| Crystal | Case | Theory | D(E) averaged from about 0.2 eV below to about 0.2 eV above EF [states/eV per atom] |
|---|---|---|---|
| (311)-oriented palladium surface | 3.5 Å film | r2SCAN+SOC | 1.900 |